DFT results

crystal  case  method  remark  E_bind per atom, free-atom reference (positive = stable) [eV]
Ru_2 cluster on NH2/H-terminated Si(100)-(2×1) (one NH2 and one H per dimer, all NH2 on the same side of the dimer row)  most stable isomer identified, with any surface reaction  HSE06+D3(BJ)//r²SCAN+rVV10  the same calculation in r2SCAN+rVV10 missed its lab check; an atom lies within the surface; it reacts with the surface, and a lower structure may well be missing; the program warned about an electronic state  4.59
4 Ni atoms clustered on an α-cristobalite SiO2(101) surface having 4.9 single surface hydroxyls (one OH per Si) per nm²  putative global minimum, unreacted with the surface  rev-vdW-DF2  the same calculation in r2SCAN+rVV10 missed its lab check; may include a change of the surface itself; rests on an intact structure that is metastable against reacting with the surface; the program warned about an electronic state; a cluster changed between flat and heaped in this method; the flat form isn't level  2.58